Computed values

Crystal, Symmetry, Theory, Mass density [g cm⁻³], Formation energy with respect to competing phases [meV/atom], Atomization energy per atom [eV/atom], Total density of states (TDOS) at EF [per eV per atom]
Hf4CuSi4, C2/m, r2SCAN meta-GGA, 10.08, -10, 6.16, 0.32